Simulation summary

When Hf3ZrTi2N6 in C2/m is calculated with r2SCAN, the lattice constant a is 9.952 Å, the lattice constant b is 4.458 Å, the lattice constant c is 6.286 Å, the density is 10.12 g/cm³, the mean distance to the nearest neighbour is 2.176 Å and the β of the conventional cell is 108.3 °.
We ran r2SCAN+rVV10 on GeBi2Ga2Te7 in P3m1 (at 3 GPa) and found that its lattice constant a is 4.120 Å, its density is 7.495 g/cm³, its mean distance to the nearest neighbour is 2.886 Å, its shortest distance from Bi to its first shell of neighbours is 3.010 Å, its longest distance from Bi to its first shell of neighbours is 3.205 Å and its change in volume is -7.139 %.
We ran PBE on KNaNiF4 in Fmm2 and found that its lattice constant a is 5.675 Å, its lattice constant b is 5.676 Å, its lattice constant c is 12.60 Å, its density is 3.221 g/cm³, its mean distance to the nearest neighbour is 2.137 Å and its shortest distance from Ni to its first shell of neighbours is 1.975 Å.
When lithium orthotantalate in Pmn21, orthorhombic (+1% uniaxial strain along [001]) is calculated with r2SCAN, the lattice constant a is 6.492 Å, the lattice constant b is 5.590 Å, the lattice constant c is 4.941 Å, the density is 4.922 g/cm³, the mean distance to the nearest neighbour is 1.892 Å and the shortest distance from Li to its first shell of neighbours is 1.950 Å.
We ran PBE on ordered Hf0.25Ti0.75Si in Pm, monoclinic (-4.5% biaxial strain in the (001) plane) and found that its lattice constant a is 4.850 Å, its lattice constant b is 3.515 Å, its lattice constant c is 6.947 Å, its density is 6.091 g/cm³, its mean distance to the nearest neighbour is 2.441 Å and its shortest distance from Si to its first shell of neighbours is 2.345 Å.
We ran PBEsol on manganese metal in Im-3m, cubic and found that its lattice constant a is 2.757 Å, its density is 8.704 g/cm³, its mean distance to the nearest neighbour is 2.388 Å, its shortest distance from Mn to its first shell of neighbours is 2.388 Å and its longest distance from Mn to its first shell of neighbours is 2.388 Å. Experiment gives Mn (cubic) a density of 7.47 g/cm³ (293 K).
We ran PBE on Zr2FeAl in Pbcm, orthorhombic and found that its lattice constant a is 5.414 Å, its lattice constant b is 10.36 Å and its lattice constant c is 5.158 Å.
When SiGe in Cm (+2.4% biaxial strain in the (001) plane) is calculated with PBEsol, the lattice constant a is 13.34 Å, the lattice constant b is 4.027 Å, the lattice constant c is 6.724 Å, the density is 3.774 g/cm³, the mean distance to the nearest neighbour is 2.412 Å and the shortest distance from Ge to its first shell of neighbours is 2.406 Å.